Calculated properties

compound; space group; system; method; fractional contribution of the wave-like channel to κ_ph at T = 300 K from the BTE using a machine-learning potential (MLP) [%]; MLIP-BTE ratio of four-phonon to total scattering for heat-conducting modes at T = 300 K [%]; κ-weighted median phonon MFP (MLIP, BTE, 300 K) [nm]; lattice thermal conductivity along the a axis at 300 K from the Boltzmann transport equation with a machine learning interatomic potential [W m⁻¹ K⁻¹]; phononic thermal conductivity κ_ph parallel to the crystallographic b axis at 300 K from the BTE with a machine learning potential (MLP) [W m⁻¹ K⁻¹]; κ_L,c(300 K) from MLIP + phonon BTE [W m⁻¹ K⁻¹]
RbSn3Sb3; Cmc21; temperature: 300; Boltzmann equation in PET-MAD, on a structure that the potential relaxed and DFT didn't; 7.68; 11.7; 14.0; 1.68; 0.25; 0.42